Compound, Symmetry, Method, Calculated direct gap Eg^dir [eV], Calculated Eg^SOC [eV], Crystal density [g/cm3], ΔE vs. competing phases [meV/atom]
Nb2Mg3O8, #88, HSE06, 5.44, 5.37, 4.37, 61